DFT (LDA) predicts that triclinic Sr2Au2InAg (space group P1) has a density of states within about 0.4 eV of the Fermi level of 0.526 states/eV per atom.